Q: What does r2SCAN, with independent particles give for Y2BiO2 (I4/mmm)?
A: The imaginary part of the film's refractive index at 365 nm is 0.82 and the film refractive index at 365 nm is 2.83.

Q: What does r2SCAN, with independent particles give for HfAs (Cmcm, orthorhombic)?
A: The imaginary part of the film's refractive index at 365 nm is 2.23 and the film refractive index at 365 nm is 3.09.

Task: estimate the r2SCAN+rVV10 with the gap of HSE06, with independent particles result for BeCdSn2As4 (I-4, tetragonal).
Answer: imaginary part of the film's refractive index at 365 nm 1.53 and film refractive index at 365 nm 3.71

Q: What does r2SCAN, with independent particles give for Hf3Sn (I4/mmm, tetragonal)?
A: The imaginary part of the film's refractive index at 365 nm is 2.63 and the film refractive index at 365 nm is 2.45.

Q: What does r2SCAN, with independent particles give for Hf5B6 (Cmmm, orthorhombic)?
A: The imaginary part of the film's refractive index at 365 nm is 2.01 and the film refractive index at 365 nm is 3.04.

Task: estimate the r2SCAN, with independent particles result for PaSc3Ru3 (R-3).
Answer: imaginary part of the film's refractive index at 365 nm 3.12 and film refractive index at 365 nm 2.90

Q: What does r2SCAN, with independent particles give for Ti6Sn2As (P-62m, hexagonal)?
A: The imaginary part of the film's refractive index at 365 nm is 2.39 and the film refractive index at 365 nm is 1.98.

Task: estimate the r2SCAN, with independent particles result for ZrFeIr (Imma, orthorhombic).
Answer: imaginary part of the film's refractive index at 365 nm 2.91 and film refractive index at 365 nm 2.65

Task: estimate the r2SCAN with the gap of HSE06, with independent particles result for Mg3Ni2O6 (C2/m, monoclinic).
Answer: imaginary part of the film's refractive index at 365 nm 0.50 and film refractive index at 365 nm 2.66

Task: estimate the r2SCAN+rVV10, with independent particles result for GdIr2Si2 (P4/nmm).
Answer: imaginary part of the film's refractive index at 365 nm 2.11 and film refractive index at 365 nm 2.40

Q: What does r2SCAN+U with the gap of HSE06, with independent particles give for MgMnFeTaO6 (R3, rhombohedral)?
A: The imaginary part of the film's refractive index at 365 nm is 0.42 and the film refractive index at 365 nm is 2.09.

Task: estimate the r2SCAN, with independent particles result for Ca3Cu2Al7 (R-3m, rhombohedral).
Answer: imaginary part of the film's refractive index at 365 nm 3.16 and film refractive index at 365 nm 1.88

Q: What does r2SCAN with the gap of HSE06, with independent particles give for TlGdSe2 (R-3m)?
A: The imaginary part of the film's refractive index at 365 nm is 0.54 and the film refractive index at 365 nm is 3.85.

Q: What does r2SCAN, with independent particles give for HfZnAl (Imma)?
A: The imaginary part of the film's refractive index at 365 nm is 2.75 and the film refractive index at 365 nm is 2.77.

Task: estimate the r2SCAN, with independent particles result for FeCo3Al2 (P-3m1, trigonal).
Answer: imaginary part of the film's refractive index at 365 nm 2.68 and film refractive index at 365 nm 2.27

Task: estimate the r2SCAN+U with the gap of HSE06, with independent particles result for CaFe2O4 (Pnma, orthorhombic).
Answer: imaginary part of the film's refractive index at 365 nm 0.16 and film refractive index at 365 nm 2.69